First-principles data

diffusive transport of ruthenium in the bulk of copper
functional: rev-vdW-DF2
remark: the same calculation in r2SCAN missed its lab check
migration energy of the Ru–vacancy pair on Cu sites: 1.25 eV